Calculated properties

Cd3HgZn3S7 (R3m), neutral Zn vacancy (site 3 of 3), 42-atom cell, from the pure elements by r²SCAN+D3(BJ)-ATM (remark: doubtful: it includes the strain energy of another functional's geometry) → defect formation enthalpy ΔHf 4.54 eV
CuCo₂Ru (I4̄m2, no. 119), neutral Ru_Cu defect, 36-atom supercell, elemental reference states by r2SCAN → defect formation enthalpy ΔHf 0.59 eV
ordered Hg₀.₃₇₅Zn₀.₆₂₅S (Pm, no. 6), neutral V_Hg defect (site 3 of 3), 32-atom supercell, elemental reference states by r²SCAN+rVV10 → defect formation enthalpy ΔHf 2.69 eV
TiInTlF₆ (Cm, no. 8), neutral V_F defect (site 3 of 4), 36-atom supercell, elemental reference states by PBEsol → defect formation enthalpy ΔHf 4.79 eV
Zn₂CuAg (I4̄m2, no. 119), neutral Ag_Zn defect (site 1 of 2), 36-atom supercell, elemental reference states by HSE06 (remark: doubtful: it includes the strain energy of another functional's geometry) → defect formation enthalpy ΔHf 0.35 eV
Sn₃CuRh₄La₂ (P4̄m2, no. 115), neutral Snᵢ defect, 30-atom supercell, elemental reference states by BEEF-vdW (remark: doubtful: it includes the strain energy of another functional's geometry) → defect formation enthalpy ΔHf 0.75 eV
V₃Ti₂ZrC₆ (P1̄, no. 2), neutral v_C defect (next to 2 Ti, 3 V and 1 Zr), 24-atom supercell, elemental reference states by PBEsol → defect formation enthalpy ΔHf 0.25 eV
ordered Sc₀.₄In₀.₄Ga₀.₂N (R3̄m, no. 166), neutral In_Sc defect, 30-atom supercell, elemental reference states by PET-OMAD-S (machine-learned potential) → defect formation enthalpy ΔHf 4.74 eV